Calculated properties

[DFT (r2SCAN)] La4Rh3Pt (space group Pmm2, orthorhombic) (remark: metallic, and in good metals electrons carry most of the heat): B/G = 4.06, longitudinal wave velocity = 3.47 km/s, transverse elastic wave velocity v_t = 1.50 km/s, Debye-averaged speed of sound = 1.69 km/s, Debye characteristic temperature = 174 K, κ_L,min = 0.43 W/m·K
[DFT (r2SCAN)] La2Co2Cu (space group Immm, orthorhombic) (remark: metallic, and in good metals electrons carry most of the heat): B/G = 3.45, longitudinal wave velocity = 3.61 km/s, transverse elastic wave velocity v_t = 1.65 km/s, Debye-averaged speed of sound = 1.86 km/s, Debye characteristic temperature = 205 K, κ_L,min = 0.52 W/m·K
[DFT (r2SCAN)] La6TeO12 (space group R-3, rhombohedral): B/G = 2.38, longitudinal wave velocity = 5.69 km/s, transverse elastic wave velocity v_t = 2.96 km/s, Debye-averaged speed of sound = 3.31 km/s, Debye characteristic temperature = 389 K, κ_L,min = 1.0 W/m·K
[DFT (r2SCAN)] ThSi2-type ytterbium disilicide (remark: metallic, and in good metals electrons carry most of the heat): B/G = 1.69, longitudinal wave velocity = 4.33 km/s, transverse elastic wave velocity v_t = 2.49 km/s, Debye-averaged speed of sound = 2.77 km/s, Debye characteristic temperature = 310 K, κ_L,min = 0.73 W/m·K